Pd-Pt-Au compound PdPt2Au (R-3m)
functional: r2SCAN
theoretical Eg^SOC: 0.00 eV

Sc-Zr compound Sc4Zr5 (I4/mmm)
functional: r2SCAN
Sc-site Vzz: 0.13 ×10²¹ V/m²
EFG asymmetry parameter η at the Sc site: 0.35
magnitude of e²qQ/h at the Sc site: 0.697 MHz
highest nuclear quadrupole resonance frequency of scandium: 0.147 MHz

Mo4FeB3 (I4/mcm)
functional: r2SCAN
intraband plasma frequency: 3.07 eV
vF,rms: 2.97 ×10⁵ m/s
product of resistivity and mean free path: 16.5 ×10⁻¹⁶ Ω m²
min. plasma freq.: 2.87 eV
maximum plasma frequency: 3.16 eV
electrical resistivity times electron mean free path (ρ·λ) for transport along the best axis: 15.6 ×10⁻¹⁶ Ω m²

CaMnO(AsO4) (P212121)
functional: HSE06
theoretical bandgap energy: 3.01 eV

palladium copper antimonide Pd3CuSb8 (R-3)
functional: r2SCAN
shortest Cu–Sb bond length: 2.68 Å
shortest Pd–Sb bond length: 2.69 Å

magnesium platinum boride MgPt2B (P6222)
functional: r2SCAN
formation energy: -0.57 eV/atom

cesium thallium neptunium chloride CsTl2NpCl6 (P21/c)
functional: r2SCAN+U
average Cs Bader charge: 0.89 e
average Tl Bader charge: 0.76 e
average Np Bader charge: 2.11 e
average Cl Bader charge: -0.75 e

lithium zinc fluoride LiZn3F8 (Cm)
functional: r2SCAN
shortest Li–F bond length: 1.81 Å
shortest Zn–F bond length: 1.82 Å

barium platinum bromide Ba4Pt2Br (R-3m)
functional: r2SCAN+rVV10
absorptive part of the interband relative permittivity at 3 eV: 3.5
absorptive part of the interband relative permittivity at 5 eV: 3.2

Zr-Ga compound Zr3Ga (Pm-3n)
functional: r2SCAN
absorptive part of the interband relative permittivity at 3 eV: 12
absorptive part of the interband relative permittivity at 5 eV: 7.2

palladium zinc arsenide Pd6ZnAs (P4/mmm)
functional: r2SCAN
modulus of rigidity (G): 40.7 GPa
E-modulus: 113 GPa
negative ratio of transverse to axial strain: 0.39
crystallographic density Dx: 10.9 g/cm^3
bulk modulus: 171 GPa
universal anisotropy factor AU: 1.6

potassium lithium manganese bromide KLiMnBr4 (P21/m)
functional: r2SCAN+U+rVV10
conduction-band effective mass: 0.62 m_e